When a Hf vacancy in monoclinic hafnia (charge +1, spin 1/2, about C1 symmetry, nucleus: Hf with 7 O at 2.03 to 2.19 Å, 2.18 Å from the atom with the most spin) is calculated with DD-PBE0 on HSE06 geometries (remark: a lower, rearranged state exists; the state is in doubt; the isotropic part lacks core polarization), the isotropic component of the ¹⁷⁷Hf hyperfine tensor is -22.0 MHz and the ¹⁷⁷Hf dipolar HFC A_dip (A∥ = A_iso + 2A_dip) is -0.69 MHz.